When an intermediate of the gas-phase protolysis Rh(hfac)(CO)2 + (CH3)2NNH2 → Rh(CH3N(CH3)NH)(CO)2 + Hhfac (singlet, whose only reacting bonds are the old H-N and the new Rh-N; Hhfac: hexafluoroacetylacetone (enol), hfac: hexafluoroacetylacetonate) is calculated with ωB97X-D3(BJ), the rhodium–oxygen distance for the bond that the reaction cleaves is 4.08 Å, the Rh-O MBO (bond broken on reaction) is 0.00, the hydrogen–nitrogen distance for the bond that the reaction cleaves is 1.06 Å, the H-N MBO (bond broken on reaction) is 0.86, the Rh-N bond distance (bond that forms during the reaction) is 2.04 Å and the Rh–N Mayer BO (bond made in the reaction) is 0.85.